LDA gives LuNbS4 [C2/c] (remark: doubtful: it includes the strain energy of another functional's geometry) a ΔEf of -1.39 eV per atom.
RPA@r²SCAN gives Ba2SrAs2 [P-3m1] a ΔEf of -1.23 eV per atom.
r²SCAN+D4 predicts that BaGa2O4 [Ama2] has a ΔEf of -2.47 eV per atom.
PBEsol gives KBrCl₂ [R3̄m, no. 166] a ΔEf of -1.14 eV per atom.
LDA predicts that ordered ZnGeP₁.₅Sb₀.₅ [C2, no. 5] (remark: doubtful: it includes the strain energy of another functional's geometry) has a ΔEf of -0.11 eV per atom.
PBEsol predicts that InAl₂P₂Bi [Cm, no. 8] has a ΔEf of -0.21 eV per atom.
SevenNet-0 (machine-learned potential) gives CsTaOBr₄ [C2, no. 5] a ΔEf of -1.71 eV per atom.
GAM predicts that CoNi₃ [I4/mmm, no. 139] has a ΔEf of 0.00 eV per atom.